{"compound": "Mo(110) with 3.6 F per nm² on its terrace", "system": "etch step *MoF3 + *F → MoF4(g) (the Mo is an adatom, and takes F from the terrace), 1.12 nm² cell", "method": "r2SCAN+rVV10", "remark": "a structure isn't fully relaxed", "Mo-F distance at the transition state (a bond that the reaction forms) [Å]": 2.54, "Mo-F distance at the transition state (a bond that the reaction breaks, shorter of two) [Å]": 2.20, "Mo-F distance at the transition state (a bond that the reaction breaks, longer of two) [Å]": 2.57, "lower bound on the transition state's imaginary frequency [cm-1]": 65}